DFT results

PBEsol predicts that the (100) surface of MgSn [Pmmn] (10.6 Å film) has a DOS within ~0.2 eV of E_F of 0.431 states/eV per atom.

PBE+D3(BJ) gives orthorhombic Mg-Pb compound MgPb (100) [Pmma, no. 51] (16.0 Å thick film) (remark: doubtful: the cells may differ in a second way, such as a distortion that only some of them made, so their differences needn't come from the stated change) a DOS within ~0.2 eV of E_F of 0.378 states/eV per atom.

PBE gives monoclinic niobium vanadium nitride Nb5VN3 [Cm, no. 8] a DOS within ~0.2 eV of E_F of 0.455 states/eV per atom.

PBE predicts that orthorhombic titanium silicide TiSi (100) [Cmmm, no. 65] (9.0 Å thick film) has a DOS within ~0.2 eV of E_F of 0.844 states/eV per atom.

PBEsol gives trigonal tantalum niobium nitride TaNbN (11-20) [P3m1, no. 156] (4.7 Å thick film) a DOS within ~0.2 eV of E_F of 0.761 states/eV per atom.

LDA gives orthorhombic NiTiSi (010) (7.3 Å thick film) a DOS within ~0.2 eV of E_F of 1.058 states/eV per atom.

BLYP gives cubic Li-Cd compound LiCd (110) [Fd-3m, no. 227] (9.2 Å thick film) a DOS within ~0.2 eV of E_F of 0.337 states/eV per atom.

vdW-DF-C09 gives the (001) surface of AgCu [C2/m] (4.3 Å film) a DOS within ~0.2 eV of E_F of 0.313 states/eV per atom.

r2SCAN+rVV10 gives a free-standing 2D crystal of trigonal hafnium tin selenide Hf3SnSe8 [P-3m1, no. 164] (1L nanosheet) a DOS within ~0.2 eV of E_F of 0.076 states/eV per atom.

LDA gives orthorhombic Mn-Co-Pt-Ni compound MnCoPtNi [Pmm2, no. 25] a DOS within ~0.2 eV of E_F of 1.427 states/eV per atom, an average band velocity magnitude at E_F of 1.942 10⁵ m/s, a spin polarization P close to the Fermi level of -1.65 % and a largest atomic spin magnetic moment of 2.896 μB.

PBE predicts that PdAu [R-3m] (remark: doubtful) has a DOS within ~0.2 eV of E_F of 0.654 states/eV per atom.

r2SCAN+D3(BJ) predicts that a free-standing 2D crystal of trigonal Zn3SiSe [P3m1, no. 156] (2 ML) has a DOS within ~0.2 eV of E_F of 0.184 states/eV per atom.

r2SCAN gives a (110) thin film of Ir-Co-Al compound IrCoAl2 (≈8 Å thick, Al → Ag substitution at the outermost Al sites) a DOS within ~0.2 eV of E_F of 0.450 states/eV per atom, a spin polarization P close to the Fermi level of -10.30 % and a largest atomic spin magnetic moment of 1.973 μB.

PBE+U predicts that tetragonal copper oxide CuO (101) [P42/mmc, no. 131] (5.1 Å thick film) has a DOS within ~0.2 eV of E_F of 0.553 states/eV per atom.

PBE gives a (100) thin film of tungsten phosphide WP (≈9 Å thick, P → C substitution at the outermost P sites) a DOS within ~0.2 eV of E_F of 0.612 states/eV per atom.

PBE+D3(BJ) predicts that the (11-20) surface of Ga13C2 [R-3m] (7.6 Å film) has a DOS within ~0.2 eV of E_F of 0.273 states/eV per atom.